gas-phase dissociation CH2FCH=CH2 → allyl + F, parent molecule: 3-fluoropropene, allyl: allyl radical
functional: ωB97M-V//ωB97X-D3(BJ)
remark: not checked against measurements
energy required to break the bond at T = 0 K: 4.17 eV